DFT results

* CaGd4O7 (P-1): HSE06 calculated energy gap 5.30 eV
* lead titanium oxide Pb7TiO16 (Immm): HSE06 calculated energy gap 1.02 eV
* beta-germanium disulphide (P21/c): HSE06+D3 calculated energy gap 3.50 eV; vs observed: GeS2 (phase not stated): band gap = 3.4 eV
* copper zinc indium sulfide CuZn3InS5 (C2221): HSE06 calculated energy gap 2.19 eV
* LuBiO3 (R3c): r2SCANh calculated energy gap 4.25 eV
* silver cadmium aluminum telluride AgCdAlTe3 (Cm): DD-r2SCANH with spin-orbit coupling calculated energy gap 1.51 eV
* copper cadmium gallium telluride CuCd2GaTe4 (I-42m): r2SCAN+rVV10 calculated energy gap 0.78 eV
* barium nitridoborate (Ba3B2N4) (P212121): HSE06 calculated energy gap 3.57 eV
* Bi4O4Se3 (Cm): HSE06 calculated energy gap 1.24 eV
* zinc vanadium oxide ZnV3O7 (Pnma): r2SCAN+U calculated energy gap 1.79 eV
* MgCd2Te3 (Imm2): DD-r2SCANH with spin-orbit coupling calculated energy gap 2.31 eV
* half-Heusler titanium nickel stannide: r2SCAN+rVV10 calculated energy gap 0.54 eV